Computed values

Nb3B2 (space group P4/mbm) by r²SCAN -> density ρ 7.858 g/cm³, mean nearest-neighbour (NN) spacing 2.229 Å, a-axis lattice constant 6.207 Å, c lattice constant 3.295 Å, d_avg (Nb site to first-shell neighbours) 2.598 Å [experiment: density 7.95 g/cm³ (tetragonal, theoretical density from lattice), a = 6.185, c = 3.28 Å (tetragonal)]
Cd2VO4 (space group C2/m) by HSE -> density ρ 6.103 g/cm³, mean nearest-neighbour (NN) spacing 1.965 Å, a-axis lattice constant 12.00 Å, b lattice parameter 3.172 Å, c lattice constant 5.302 Å, lattice angle β of the conventional cell 113.6 deg
monoclinic SrYScTe4 (space group P2/m, No. 10) by HSE -> density ρ 4.827 g/cm³, mean nearest-neighbour (NN) spacing 3.026 Å, a-axis lattice constant 7.451 Å, b lattice parameter 4.357 Å, c lattice constant 8.105 Å, lattice angle β of the conventional cell 106.9 deg
trigonal Zr3Hf2NbN6 (space group P3m1, No. 156) by r²SCAN -> density ρ 9.566 g/cm³, mean nearest-neighbour (NN) spacing 2.253 Å, a-axis lattice constant 3.204 Å, c lattice constant 15.76 Å, average distance from the Hf site to its 6 nearest neighbors 2.238 Å